compound & space group & method & remark & hole effective mass (harmonic mean over directions) [mₑ] \\
\hline
tetragonal Mg2GeSe4 & I-42m & PBEsol & doubtful & 1.215 \\